Computed values

* Ti2BiSb3 [Fmm2], +0.5% biaxial strain in the (001) plane: r2SCAN meta-GGA longest Bi bond length in the first coordination shell 2.985 Å, out-of-plane strain normal to (001) -0.307 %
* Zr<sub>2</sub>Ti<sub>2</sub>Ru<sub>3</sub>N<sub>7</sub> [R3m]: r2SCAN meta-GGA cell parameter a 3.187 Å, cell length c 49.42 Å, crystal density 7.785 g/cm3, average nearest-neighbor distance ⟨d<sub>NN</sub>⟩ 2.126 Å, minimum first-shell distance around Ti 2.033 Å, longest Ti bond length in the first coordination shell 2.293 Å
* CrZnO<sub>2</sub> [R-3m]: PBEsol+DMFT maximum long-time d-shell magnetic moment in the paramagnetic phase 2.887 Bohr magnetons, max. d-shell μ<sub>inst</sub> 3.043 Bohr magnetons
* W<sub>3</sub>Ti<sub>2</sub>Si<sub>2</sub>C<sub>7</sub> [R3m], ε_[0001] = +2%, uniaxial: DFT (PBEsol) N(E) within ~0.4 eV of E<sub>F</sub> 0.410 states/eV per atom, E<sub>strained</sub> − E<sub>unstrained</sub> 4.064 meV atom⁻¹, uniaxial tensile stress (negative in compression) 5.217 GPa